compound, case, theory, remark, result
a-SiO₂ (4.1 OH/nm²), "band of the Hf-N stretch of N bonded to two C and Hf (mixed with the skeletal bend at N bonded to two C and Hf; the lower in wavenumber of 2 such; 2 modes per cell) at the reacting site before the step O-H* + O-Hf(NEtMe)3* → (O)2Hf(NEtMe)2* + HNEtMe (earlier: Hf(NEtMe)4 binds at O-H and loses NEtMe as HNEtMe), 1.5 nm² supercell", r2SCAN+rVV10, "one small patch, and a learned potential made the glass", mean bond distance of the stretching bonds 2.045 Å; longitudinal interatomic force constant (Cartesian IFC) of the bond 17.2 eV/Å²; contribution of the assigned motion to the band 36 %
"1L MoS₂, chlorine-for-sulfur substitution, 8.6 atoms/nm²", "reaction S(surface) + HCl(g) + 1/2 H2(g) → Cl(surface) + H2S(g), surface unit cell of 1.40 nm²", HSE06//r2SCAN+rVV10, "not checked against measurements; a rebuilt layer, which a real surface needn't reach", "coverage-averaged reaction energy, 0 → this coverage 1.24 eV; incremental reaction energy, averaged from 5.7 per nm² up to this coverage 0.63 eV"